We ran PBE+D3 on ordered Cd0.5Zn0.5Se0.5Te0.5 (space group P3m1) and found that its lowest optical phonon at the zone centre (negative if imaginary) is -28.65 cm⁻¹.
When Al2NP (space group P3m1) is calculated with GGA-PBE, the lattice constant a is 3.505 Å, the lattice constant c is 11.50 Å, the density is 2.686 g/cm³, the mean distance to the nearest neighbour is 2.056 Å, the shortest distance from N to its first shell of neighbours is 1.884 Å and the longest distance from N to its first shell of neighbours is 2.078 Å.
We ran r2SCAN+rVV10 on LaPt3B (space group P6/mmm) ((0001) biaxial strain, ε = -1.6%) and found that its density of states within about 0.2 eV of the Fermi level is 0.379 states/eV per atom.
We ran MS2 on ordered MoS0.5Se1.5 (space group P-6m2) ((0001) biaxial strain, ε = +1.5%) and found that its hole mass (harmonic mean over directions) is 0.954 m_e.